First-principles data

1. KInH₂O₂ (No. 38): DFT-PBE conduction-band effective mass 0.60 m_e
2. marcasite-type RuAs2 (Pnnm), +3% biaxial strain in the (001) plane, other dimensions held: DFT-PBE conduction-band effective mass 0.79 m_e
3. MgGaAlSe₄ (No. 82): AM05 conduction-band effective mass 0.20 m_e
4. RbSrLaTeO₆ (No. 216), under an applied pressure of 1.5 GPa: DFT-PBE conduction-band effective mass 0.55 m_e
5. ZrTiCo2Bi2 (P-4m2): r²SCAN+rVV10 (remark: doubtful) conduction-band effective mass 1.77 m_e
6. Te₆O₁₁Br₂ (No. 63), +1.5% [001]/[010] shear strain: DFT-PBE conduction-band effective mass 0.87 m_e
7. 27R-silicon carbide: LAK conduction-band effective mass 0.40 m_e; vs experimental value: SiC (α, wurtzite, P63mc): electron mass 0.6 m_e
8. gold monobromide (No. 138), biaxially strained by -1.2% in the (001) plane: PBE+D3(BJ) conduction-band effective mass 0.65 m_e
9. Mg₃Zn₃TeS₂Se₃ (No. 157): GLLB-SC conduction-band effective mass 0.17 m_e
10. SrAl₂TiO₆ (No. 155), under an applied pressure of 6 GPa: vdW-DF (remark: doubtful) conduction-band effective mass 1.58 m_e
11. SnGeSi2O8 (C2), +2.4% biaxial strain in the (100) plane: DFT-PBE conduction-band effective mass 0.66 m_e
12. BaCaOS (No. 63): DFT-r2SCAN conduction-band effective mass 0.68 m_e
13. ScLuAl2O6 (Pmma), at 2 GPa: DFT-PBEsol conduction-band effective mass 1.42 m_e
14. InGaAlN3 (Imm2), +1.2% biaxial strain in the (001) plane: DFT-PBE conduction-band effective mass 0.13 m_e
15. ZrSi₂O₆ (No. 21), under an applied pressure of 1.5 GPa: LAK conduction-band effective mass 0.56 m_e
16. Ga₂Al₃Sb₅ (No. 44): DFT-r2SCAN conduction-band effective mass 0.17 m_e
17. ScInAl2O6 (R3), +1% biaxial strain in the (10-10) plane: DFT-PBEsol conduction-band effective mass 0.40 m_e
18. Ba3HfTi2O9 (P4/mmm): rSCAN conduction-band effective mass 0.72 m_e
19. Ba₂ScTaO₆ (No. 25), under uniaxial strain of +3% in the [100] direction: rSCAN (remark: doubtful) conduction-band effective mass 0.54 m_e
20. Cd5SeTe4 (I-4): DFT-PBEsol conduction-band effective mass 0.05 m_e
21. Sn₂CO₆ (No. 21): r²SCAN+D3(BJ)-ATM conduction-band effective mass 0.43 m_e
22. MgGeP2 (Pna21): DFT-r2SCAN (remark: doubtful) conduction-band effective mass 0.45 m_e
23. Mg₄GeSiO₈ (No. 156), under uniaxial strain of +0.8% in the [0001] direction: DFT-r2SCAN (remark: doubtful: the differences between the cells may be largely numerical noise or rounding) conduction-band effective mass 0.43 m_e
24. TiO2 (P6222), +2% biaxial strain in the (10-10) plane: GFN1-xTB (tight binding) (remark: doubtful) conduction-band effective mass 2.18 m_e; vs experimental value: unstrained TiO2 (anatase, I41/amd): electron mass 1 m_e (smallest effective mass, slightly oxygen-deficient)
25. Cd₂SSe, two-dimensional (2D) nanosheet: DFT-r2SCAN conduction-band effective mass 0.45 m_e
26. Sn₃GeO₈ (No. 65), under uniaxial strain of +2% in the [010] direction: DFT-PBE conduction-band effective mass 0.16 m_e
27. Li₅Cl₄Br (No. 139), under an applied pressure of 8 GPa: r²SCAN+rVV10 conduction-band effective mass 0.43 m_e
28. In₅GaSe₅S (No. 156): PBE+D3(BJ) (remark: doubtful: the gap is so narrow that the bands may be inverted) conduction-band effective mass 0.07 m_e
29. SrTi2GeO6 (P4/mmm): DFT-PBEsol (remark: doubtful) conduction-band effective mass 0.57 m_e
30. SnSi₂O₆ (No. 21): DFT (LDA) conduction-band effective mass 0.62 m_e
31. Li₂VNbO₆ (No. 148): DFT-PBEsol (remark: doubtful) conduction-band effective mass 0.55 m_e
32. Li₃AgB₄C₄ (No. 10): AM05 conduction-band effective mass 0.28 m_e